{"formula": "UB2C", "sg": "Pmma", "case": "(001) surface, 12.2 Å film", "xc": "r2SCAN+D4", "electronic density of states near the Fermi level (within about 0.2 eV) [states/eV per atom]": 0.996}
{"formula": "Zr2NiZn3", "case": "(10-10) film, about 9 Å thick (on the ordered crystal's own axes), with Hg for the outermost Zn", "xc": "DFT (r2SCAN)", "electronic density of states near the Fermi level (within about 0.2 eV) [states/eV per atom]": 0.681, "spin polarization around the Fermi energy [%]": 5.85, "largest local spin magnetic moment μ_spin [μB]": 0.778}
{"formula": "rhombohedral CoRh4(11-20) slab", "sg": "R-3m, #166", "case": "7.9 Å thick film", "xc": "DFT (LDA)", "electronic density of states near the Fermi level (within about 0.2 eV) [states/eV per atom]": 1.655, "spin polarization around the Fermi energy [%]": -5.37, "largest local spin magnetic moment μ_spin [μB]": 1.817}
{"formula": "Cu2NiAsS4", "sg": "I-42m", "case": "(100) surface, 7.8 Å film", "xc": "HISS", "electronic density of states near the Fermi level (within about 0.2 eV) [states/eV per atom]": 0.246}
{"formula": "Ni4Zn", "case": "(110)-cut slab, ~12 Å slab cut parallel to {210} of the cubic parent structure, with Cu occupying the outermost Ni sites", "xc": "hybrid DFT (HSE06)", "electronic density of states near the Fermi level (within about 0.2 eV) [states/eV per atom]": 0.266, "spin polarization around the Fermi energy [%]": -0.40, "largest local spin magnetic moment μ_spin [μB]": 0.850}
{"formula": "monoclinic Ga5Mg(110) slab", "sg": "C2/m, #12", "case": "3.7 Å thick film", "xc": "DFT (LDA)", "electronic density of states near the Fermi level (within about 0.2 eV) [states/eV per atom]": 0.507}
{"formula": "rhombohedral Mo3Ta2", "sg": "R-3m, #166", "xc": "WC", "electronic density of states near the Fermi level (within about 0.2 eV) [states/eV per atom]": 0.486}
{"formula": "rhombohedral Ca2Si2SrZn2", "sg": "R-3m, #166", "xc": "DFT (r2SCAN)", "electronic density of states near the Fermi level (within about 0.2 eV) [states/eV per atom]": 0.340}
{"formula": "Al(001) slab", "case": "10.0 Å thick film", "xc": "DFT-PBEsol", "electronic density of states near the Fermi level (within about 0.2 eV) [states/eV per atom]": 0.451}
{"formula": "tetragonal IrSi3U(100) slab", "sg": "I4mm, #107", "case": "4.1 Å thick film", "xc": "DFT (LDA)", "electronic density of states near the Fermi level (within about 0.2 eV) [states/eV per atom]": 1.683, "spin polarization around the Fermi energy [%]": 70.42, "largest local spin magnetic moment μ_spin [μB]": 1.658}
{"formula": "Ta4Nb3", "sg": "R-3m", "case": "(0001) surface, 6.6 Å film", "xc": "DFT-PBEsol", "electronic density of states near the Fermi level (within about 0.2 eV) [states/eV per atom]": 1.036}
{"formula": "AuGaMg6", "case": "(100)-cut slab, film thickness ca. 7 Å, Miller indices {110} in the underlying tetragonal lattice, Li substitution at the outermost Mg positions", "xc": "DFT-PBEsol", "electronic density of states near the Fermi level (within about 0.2 eV) [states/eV per atom]": 0.510}